Formula & Symmetry & Method & Mean net atomic charge of Nb from Bader analysis [e] & Mean net atomic charge of In from Bader analysis [e] & Mean net atomic charge of Al from Bader analysis [e] & Mean net atomic charge of C from Bader analysis [e] \\
\hline
Nb4InAlC2 & P-6m2 & DFT-r2SCAN & 1.14 & -0.51 & -0.31 & -1.86 \\